First-principles data

| compound | system | method | remark | result |
|---|---|---|---|---|
| gaseous CH2tBu⁻ | anion of: neopentyl radical | ωB97M-V//ωB97X-D3(BJ) | - | ground-state spin multiplicity 1 |
| neutral Si–Sn bond hydrolysis in SiF3–SnH3 (SiGeSn cluster model) in water | 3 additional explicit water molecules, pure water, associative mechanism | ωB97M-V/C-PCM//B3LYP-D4 | this method missed its lab check; the change with temperature is unreliable | log10 of the Eyring rate per bond in s⁻¹ (80 °C, in pure water) 1.6; log10 of the Eyring rate per bond in s⁻¹ (160 °C, in pure water) 2.1 |